Relaxed structures from a DFT study of N on O's site near the interface of Al2O3 on Al0.25Ga0.75N(0001)

They can include metastable forms and reference structures, such as a clean host or a free molecule. Learned potentials proposed many of the starting structures, and made any amorphous part.

A periodic cell (Al142Ga112H8N151O157, charge +1), relaxed in HSE06:
570
Lattice="11.037 11.47 0 -11.92 11.47 0 -0.3357 -0.4538 23.5157" pbc="T T T"
N 0.818 10.078 0.043
N -8.416 12.364 0.028
N 3.062 12.352 0.01
N -6.328 14.66 0.044
N 5.137 14.651 0.048
N 2.54 4.011 0.111
N -0.526 4.795 0.111
N -3.636 5.493 0.071
N 4.744 6.327 0.134
N 8.288 13.866 0.146
N 2.094 15.467 0.121
N -0.961 16.262 0.127
N -4.062 16.977 0.07
N 0.36 21.562 0.065
N 0.362 1.687 0.195
N -4.557 8.59 0.191
N 3.99 9.318 0.209
N -0.076 13.148 0.202
N -3.188 13.865 0.163
N 4.267 17.76 0.219
N 1.747 7.081 0.27
N -1.433 7.841 0.32
N 6.951 8.61 0.323
N -7.529 9.332 0.26
N -2.354 10.914 0.323
N 9.096 10.91 0.287
N -5.379 11.636 0.325
N 6.097 11.633 0.316
N 1.298 18.551 0.291
N -1.875 19.315 0.336
Ga -1 3.009 0.747
Ga 2.583 10.612 0.733
Al -6.735 12.938 0.736
Al 4.735 12.934 0.733
Ga 1.749 13.644 0.723
Ga -9.73 13.66 0.721
Ga -4.557 15.189 0.691
Ga 6.911 15.187 0.688
Ga -7.588 15.959 0.736
Ga 1.225 5.257 0.796
Ga -1.906 5.999 0.805
Ga -4.938 6.762 0.787
Al 3.501 7.575 0.819
Ga 0.361 8.347 0.843
Ga -8.908 10.631 0.764
Ga -0.511 11.331 0.796
Ga -1.435 14.469 0.761
Ga 3.881 15.934 0.777
Ga 0.789 16.722 0.815
Ga -2.335 17.466 0.825
Ga -5.378 18.205 0.822
Ga -0.971 22.817 0.788
Ga -2.807 9.088 0.897
Al -5.81 9.837 0.867
Al 5.658 9.858 0.902
Al -3.628 12.182 0.884
Al 7.845 12.191 0.875
Al 3.048 19.048 0.86
Ga -0.074 19.824 0.862
Ga 8.72 9.112 0.96
N -0.966 2.97 2.701
N 4.318 4.505 2.704
N 1.238 5.304 2.749
N -4.959 6.799 2.741
N 3.405 7.562 2.713
N -8.931 10.672 2.723
N 2.557 10.663 2.7
N -0.527 11.369 2.741
N 10.94 11.373 2.737
N -6.747 12.871 2.676
N 4.731 12.865 2.675
N -9.767 13.644 2.695
N 1.713 13.638 2.699
N -1.403 14.441 2.712
N -4.518 15.202 2.69
N 6.955 15.195 2.688
N 3.871 15.961 2.734
N 2.954 19.034 2.744
N -1.87 6.013 2.759
N 6.523 6.795 2.758
N 0.393 8.307 2.784
N -2.756 9.089 2.813
N -5.821 9.893 2.752
N 5.655 9.899 2.772
N 7.801 12.15 2.755
N -3.676 12.152 2.761
N 0.798 16.774 2.766
N -2.306 17.487 2.776
N -0.048 19.779 2.801
N 8.737 9.097 2.856
Ga 0.364 1.7 3.348
Ga 2.552 3.981 3.331
Al -5.417 11.655 3.339
Al -8.478 12.405 3.334
Al 3.002 12.397 3.33
Ga -6.283 14.673 3.312
Ga 5.196 14.666 3.323
Ga -0.531 4.748 3.374
Ga -3.649 5.502 3.357
Ga 4.747 6.286 3.359
Al 1.683 7.045 3.36
Ga -1.411 7.805 3.376
Ga -4.527 8.579 3.406
Ga 6.954 8.583 3.417
Ga -7.613 9.37 3.353
Ga 3.861 9.364 3.351
Ga 0.812 10.115 3.385
Ga -2.313 10.887 3.388
Ga 9.167 10.903 3.414
Al 6.062 11.662 3.35
Ga -0.075 13.164 3.352
Ga -3.185 13.944 3.355
Ga 8.292 13.947 3.353
Ga 2.107 15.444 3.35
Ga -0.968 16.216 3.39
Ga -4.083 16.97 3.374
Ga 4.309 17.755 3.358
Al 1.241 18.516 3.385
Ga -1.842 19.274 3.409
Ga 0.363 21.592 3.399
N -5.401 11.65 5.239
N 6.08 11.653 5.248
N 2.961 12.366 5.249
N 0.308 1.72 5.309
N -2.699 2.475 5.314
N 2.543 3.977 5.285
N -0.556 4.705 5.334
N -3.671 5.543 5.311
N -6.689 6.315 5.315
N 4.792 6.317 5.313
N 1.663 7.036 5.261
N -1.447 7.837 5.327
N -7.644 9.389 5.304
N 3.836 9.387 5.298
N -10.66 10.13 5.347
N 0.824 10.128 5.332
N -2.308 10.839 5.341
N -8.519 12.368 5.253
N -0.132 13.192 5.311
N -3.14 13.948 5.315
N -6.278 14.688 5.273
N 5.199 14.684 5.281
N 2.098 15.447 5.303
N -0.995 16.179 5.35
N -4.107 17.017 5.323
N 1.218 18.508 5.285
N -4.494 8.563 5.357
N 6.988 8.565 5.366
N 9.172 10.844 5.36
N -1.884 19.308 5.353
Ga 2.092 2.194 5.938
Al -0.978 2.958 5.944
Ga -4.067 3.734 5.917
Ga 4.315 4.505 5.885
Ga 1.218 5.253 5.935
Ga -1.877 6.025 5.917
Al -4.952 6.806 5.909
Al 6.529 6.808 5.915
Ga -8.053 7.584 5.92
Ga 3.421 7.583 5.911
Ga 0.343 8.328 5.923
Al -2.747 9.085 5.926
Al 8.736 9.089 5.942
Ga -5.85 9.87 5.914
Ga 5.628 9.872 5.915
Al -8.932 10.634 5.927
Al 2.546 10.633 5.92
Ga -3.637 12.15 5.921
Ga 7.842 12.154 5.937
Ga -6.747 12.9 5.893
Ga 4.73 12.901 5.902
Ga 1.653 13.661 5.942
Al -1.418 14.429 5.948
Ga -4.508 15.205 5.918
Ga 3.875 15.977 5.893
Ga -2.315 17.498 5.938
Ga -0.09 -0.077 5.974
Ga -0.533 11.388 5.955
Ga 0.779 16.725 5.958
Ga -0.094 19.802 5.953
N 4.262 4.494 7.826
N -4.951 6.807 7.798
N 6.532 6.811 7.804
N -2.732 9.1 7.822
N 8.753 9.103 7.839
N -8.92 10.609 7.83
N 2.56 10.61 7.82
N -6.766 12.915 7.845
N 3.824 15.967 7.834
N -0.064 -0.05 7.933
N 2.05 2.227 7.917
N -0.986 2.904 7.857
N -4.047 3.7 7.87
N 1.241 5.225 7.911
N -1.866 6.012 7.859
N -8.053 7.625 7.874
N 3.421 7.623 7.862
N 0.339 8.319 7.872
N -5.9 9.878 7.863
N 5.58 9.878 7.864
N -0.505 11.421 7.914
N -3.641 12.179 7.881
N 7.838 12.175 7.896
N 4.714 12.917 7.854
N 1.613 13.699 7.92
N -1.425 14.382 7.861
N -4.487 15.177 7.872
N 0.803 16.701 7.937
N -2.306 17.49 7.882
N -0.1 19.791 7.904
Ga -6.726 6.3 8.415
Ga 4.75 6.3 8.395
Ga -4.523 8.619 8.434
Ga 6.961 8.626 8.438
Ga -6.298 14.703 8.428
Ga 5.181 14.707 8.442
Al 0.323 1.691 8.547
Al -2.735 2.451 8.462
Al 2.559 3.971 8.466
Ga -0.578 4.718 8.5
Ga -3.643 5.523 8.465
Ga 1.662 7.05 8.488
Ga -1.428 7.795 8.497
Al -7.628 9.381 8.471
Al 3.848 9.38 8.46
Ga 0.802 10.095 8.526
Ga -2.29 10.888 8.492
Ga 9.19 10.888 8.519
Ga -5.425 11.665 8.499
Ga 6.053 11.664 8.507
Ga -8.53 12.396 8.505
Ga 2.949 12.393 8.505
Al -0.116 13.161 8.535
Al -3.177 13.922 8.455
Al 2.126 15.441 8.478
Ga -1.019 16.194 8.516
Ga -4.082 16.997 8.476
Ga 1.232 18.529 8.517
Ga -1.868 19.27 8.528
Ga -10.674 10.1 8.552
N -2.711 2.472 10.345
N -6.718 6.28 10.336
N 4.756 6.279 10.313
N -3.153 13.948 10.338
N 2.633 3.981 10.377
N -3.675 5.535 10.415
N -1.428 7.761 10.446
N -4.547 8.697 10.369
N 6.941 8.708 10.373
N -7.634 9.417 10.37
N 3.841 9.409 10.358
N -2.274 10.886 10.44
N -6.324 14.736 10.362
N 5.155 14.741 10.381
N 2.203 15.452 10.389
N -4.117 17.015 10.438
N 0.293 1.681 10.501
N -0.614 4.697 10.475
N 1.665 7.024 10.457
N 0.84 10.044 10.493
N -10.637 10.051 10.524
N 9.206 10.884 10.474
N -5.466 11.679 10.465
N 6.01 11.674 10.474
N -8.56 12.368 10.477
N 2.92 12.363 10.476
N -0.146 13.157 10.486
N -1.058 16.181 10.496
N 1.241 18.506 10.495
N -1.868 19.241 10.487
Ga -4.08 3.717 10.923
Al 4.368 4.556 10.947
Ga 1.219 5.2 10.889
Ga 6.482 6.878 10.93
Ga 3.461 7.586 10.93
Ga -4.529 15.186 10.911
Ga 0.789 16.674 10.889
Al -1.032 2.933 11.045
Ga -4.981 6.866 10.953
Ga -7.99 7.598 10.975
Ga -2.74 9.109 10.993
Ga 8.742 9.115 11.042
Al -5.889 9.907 10.98
Al 5.581 9.903 10.982
Ga -3.644 12.163 11.048
Ga -6.806 12.986 11.028
Ga 4.673 12.985 11.029
Al -1.471 14.405 11.034
Al 3.934 16.033 10.987
Ga 2.073 2.233 11.061
Ga 0.326 8.256 11.136
Al -8.929 10.611 11.115
Al 2.541 10.602 11.1
Ga 7.829 12.166 11.065
Ga 1.635 13.7 11.055
Ga -1.95 6.011 11.167
Ga -11.99 11.289 11.209
Ga -0.511 11.29 11.168
Ga -2.398 17.496 11.203
Ga -0.107 19.735 11.172
H -3.593 12.213 12.588
H 7.866 12.215 12.607
O 1.152 4.998 12.727
O -4.882 7.337 12.721
O 3.767 7.417 12.74
O 6.541 7.408 12.691
O -6.146 9.892 12.722
O 5.294 9.872 12.721
O -4.6 14.84 12.746
O -7.221 16.196 12.704
O 0.734 16.459 12.722
O -7.615 7.467 12.781
O -2.417 8.96 12.816
O 6.89 14.834 12.757
O 4.28 16.225 12.755
O -1.087 2.976 12.872
O -8.886 10.813 12.914
O 2.573 10.8 12.898
O -7.195 13.491 12.854
O 4.294 13.482 12.857
O -1.522 14.438 12.86
O -2.866 20.425 12.893
O 1.859 2.431 12.988
O -2.477 6.112 13.005
O 0.224 7.883 13.044
O -0.258 10.74 12.975
O 1.426 13.892 12.981
O -0.709 22.187 13.024
O -2.953 17.647 13.076
O -0.226 19.346 13.083
Al -3.859 19.139 13.543
Al -3.322 7.644 13.551
Al 5.186 8.23 13.629
Al 5.246 14.849 13.628
Al -6.244 14.86 13.612
Al 0.063 15.027 13.648
Al 0.493 3.561 13.669
Al -6.158 8.274 13.687
Al -3.173 14.308 13.729
Al -2.731 2.823 13.763
Al 3.902 5.951 13.757
Al 0.814 6.38 13.79
Al -7.308 10.718 13.819
Al 4.147 10.731 13.822
Al 3.53 17.497 13.807
Al 0.369 17.829 13.781
Al -0.913 9.208 13.933
Al 2.874 13.634 13.979
Al -8.61 13.656 13.985
Al -1.357 20.65 14.022
Al -10.35 11.195 14.19
Al 1.121 11.166 14.168
O -0.38 5.366 14.612
O -3.248 12.751 14.627
O -0.829 16.771 14.563
O 2.37 6.161 14.685
O 5.112 6.689 14.747
O -4.518 8.547 14.75
O 8.245 12.72 14.655
O 1.935 17.654 14.671
Al -2.165 5.699 14.795
O 4.177 9.266 14.815
O 5.106 11.827 14.827
O -6.4 11.862 14.815
O 3.688 15.008 14.844
O -7.803 15.056 14.834
O -6.389 6.767 14.919
O 7.059 8.453 14.871
O -7.232 9.294 14.858
Al -2.625 17.185 14.854
O -1.9 7.601 14.993
O -8.854 12.207 15.015
O 2.658 12.161 14.992
O -2.932 15.414 15.029
O 0.396 0.789 15.086
O -2.457 3.941 15.058
O 0.708 9.679 15.117
O -2.014 10.199 15.105
O -0.012 12.278 15.055
O -5.276 14.376 15.087
O 6.245 14.357 15.083
O 0.376 21.176 15.145
O -2.165 19.046 15.209
O 9.456 10.128 15.25
Al -1.765 11.92 15.253
Al 9.693 11.866 15.328
O 0.812 3.34 15.402
Al -4.894 12.546 15.43
Al 6.6 12.523 15.449
O 0.418 14.806 15.388
O -3.97 5.832 15.521
O -4.402 17.309 15.589
Al -3.475 9.529 15.833
Al 6.352 7.126 15.972
Al -4.969 7.223 16
Al 7.984 9.455 16.027
Al -3.993 4.124 16.18
Al -4.433 15.581 16.183
Al -0.148 4.719 16.332
Al -7.421 12.233 16.349
Al -0.569 16.116 16.273
O -4.223 10.994 16.394
Al 4.065 12.219 16.353
Al 1.866 17.88 16.425
Al 2.312 6.348 16.458
Al -7.406 9.028 16.549
Al 3.886 9.023 16.496
O 7.274 10.984 16.473
Al 0.532 1.917 16.567
Al 0.121 13.371 16.565
Al 3.861 15.346 16.585
Al -7.572 15.352 16.586
O 2.37 8.117 16.705
O 0.158 17.743 16.749
O -1.177 1.248 16.839
O -1.758 5.695 16.831
O -8.949 8.134 16.766
Al 0.916 9.163 16.778
O -1.607 12.755 16.776
O -2.133 17.008 16.802
Al 0.685 20.759 16.803
O 0.719 6.072 16.947
Al -1.85 7.474 16.914
Al -1.484 18.669 16.889
O 4.948 7.711 16.996
O -3.507 8.162 16.979
O -5.774 12.791 17.034
O 5.698 12.798 17.037
O 3.363 13.74 17.138
O -8.091 13.756 17.134
O -6.159 7.934 17.223
O -5.994 15.908 17.239
O 5.45 15.89 17.218
O 3.278 5.133 17.314
O 7.421 8.132 17.29
O -0.715 8.798 17.317
O 3.952 10.638 17.275
O -7.54 10.657 17.283
O 2.722 16.593 17.272
O -0.93 20.299 17.329
O -0.23 3.393 17.559
O -0.595 14.867 17.558
O -3.007 3.703 17.671
O -3.447 15.131 17.667
Al -4.765 11.734 17.921
Al -1.873 2.396 17.974
Al 6.716 11.79 17.968
O -10.404 12.807 18.003
O 1.064 12.771 18.006
Al -2.326 13.822 17.96
O 1.575 9.811 18.364
O -9.829 9.869 18.44
Al -2.825 16.688 18.527
Al -2.405 5.246 18.563
O -3.435 12.539 18.646
Al 5.103 7.548 18.728
N 6.902 7.962 18.707
O 8.036 12.611 18.684
O -2.028 18.549 18.721
Al -8.621 13.73 18.82
Al 2.849 13.698 18.832
O -1.741 7.131 18.881
Al -6.404 7.572 18.946
Al -1.213 9.18 19.02
Al 5.445 16.01 19.04
Al -1.563 20.715 18.952
O 8.753 10.056 19.131
O -5.594 10.687 19.078
O 5.932 10.726 19.126
Al 1.083 11.373 19.117
Al -5.999 16.025 19.065
O 2.119 3.596 19.227
Al 2.949 5.225 19.244
O 3.814 8.716 19.24
O -2.804 10.009 19.234
Al -7.419 10.562 19.21
Al 4.123 10.564 19.2
O -0.631 10.901 19.214
Al -10.363 11.439 19.156
O 1.673 15.047 19.234
O -1.025 22.418 19.23
Al 0.284 3.365 19.337
O -7.725 8.713 19.275
Al -0.161 14.807 19.345
Al 2.482 16.681 19.254
O 4.194 17.377 19.272
O 1.23 18.028 19.315
O 4.687 5.941 19.353
O 1.716 6.566 19.355
O -0.921 2.069 19.508
O -0.836 4.843 19.494
Al 1.986 8.364 19.5
O -8.501 12.028 19.483
O 2.981 11.988 19.463
O -1.375 13.517 19.477
O -7.115 14.678 19.534
O 4.351 14.662 19.533
O -1.265 16.294 19.508
Al 1.52 19.841 19.544
O -3.961 5.12 19.574
Al 7.174 9.523 19.55
Al -2.079 11.836 19.572
Al 9.416 11.866 19.55
O -4.34 16.558 19.589
Al -0.16 6.566 19.681
Al -4.385 9.6 19.734
Al -0.601 18.025 19.74
O -4.985 8.003 19.816
O 0.156 8.421 19.963
O -0.304 19.902 19.98
O 1.171 11.109 21.018
O -10.31 11.141 21.056
O 0.558 3.544 21.216
O 3.074 5.058 21.167
O -7.501 10.525 21.188
O 4.02 10.545 21.178
O -5.203 13.454 21.23
O 6.265 13.475 21.23
O 0.106 14.978 21.227
O 2.591 16.52 21.176
O 2.119 8.579 21.318
O 7.246 9.501 21.337
O -2.631 11.985 21.297
O 8.801 11.957 21.269
O -9.422 8.574 21.358
O -8.496 13.686 21.44
O 2.969 13.672 21.424
Al -6.682 14.32 21.425
Al 4.783 14.329 21.43
O -6.091 16.133 21.407
O 5.338 16.152 21.43
O -2.548 3.763 21.473
Al -3.897 5.038 21.519
O -0.653 6.283 21.45
O 5.034 7.617 21.471
O -4.254 9.668 21.504
Al 2.763 11.84 21.54
O -2.978 15.216 21.496
Al -4.309 16.496 21.507
O -1.13 17.744 21.466
O -3.462 6.832 21.609
O -6.658 7.548 21.605
O -1.456 9.18 21.6
Al 0.509 9.493 21.609
Al -8.714 11.857 21.573
O -3.924 18.332 21.581
O -1.908 20.651 21.613
Al 0.047 20.997 21.636
Al 2.255 3.575 21.74
Al -0.888 4.464 21.707
Al -1.327 15.908 21.728
Al 4.533 5.841 21.756
Al -4.855 7.981 21.763
Al -3.588 13.488 21.784
Al 7.885 13.5 21.763
Al 1.801 15.02 21.753
Al -7.801 8.919 21.91
Al 3.747 8.931 21.851
Al 4.018 17.28 21.873
Al -1.848 7.447 22.007
Al 6.697 7.986 22.033
Al -2.731 10.376 22.019
Al 8.709 10.351 21.974
Al -2.292 18.931 22.03
H 0.025 1.216 22.691
H -0.421 12.678 22.698
H 1.376 6.645 22.767
H -5.685 11.161 22.817
H 5.757 11.171 22.807
H 0.941 18.124 22.788
